With DFT (r2SCAN), we obtain for CuAg2C3N3S3 [No. 8] a ⟨dNN⟩ for S of 1.657 Å.
Calculations on Ge7C [No. 38] (biaxially strained by -1.6% in the (001) plane) with GFN1-xTB (tight binding) yield a D(E) averaged from about 0.2 eV below to about 0.2 eV above EF of 0.145 states/eV per atom, an E_strained − E_unstrained of 4.049 meV/atom and an avg. in-plane stress (+ = tension) of -1.946 GPa.
With DFT (r2SCAN), we obtain for BeCd3SeTe3 [No. 25] an E_form of -0.5 eV per atom.
Calculations on MgCd2Be2Te5 [No. 119] with DFT (r2SCAN) (remark: without LO-TO splitting) yield a highest Γ-point phonon frequency of 458 cm⁻¹.
With hybrid DFT (HSE06), we obtain for Sn3CSi6 [No. 8] a volume of 22 A^3/atom.
With WC, we obtain for YInSe3 [No. 62] a calculated Eg^dir of 0.919 eV.
With optPBE-vdW, we obtain for Ti4CuGaN2 [No. 187] a D(E) averaged from about 0.2 eV below to about 0.2 eV above EF of 0.624 states/eV per atom.
With optB88-vdW, we obtain for Ru3CuSi2 [No. 123] a D(E) averaged from about 0.2 eV below to about 0.2 eV above EF of 0.785 states/eV per atom.
Calculations on Sc6Al2O [No. 225] with DFT (r2SCAN) yield a calculated E_gap of 0.0 eV.
Calculations on NaLu2NbO6 [R3] with DFT (PBEsol) yield a volume of 13 A^3/atom.
Calculations on NdNi4Ag [No. 216] with MACE-MPA-0 (machine-learned potential) yield a volume of 15 A^3/atom.
With WC, we obtain for CdMgS2 [No. 123] (remark: without LO-TO splitting) a highest Γ-point phonon frequency of 274 cm⁻¹.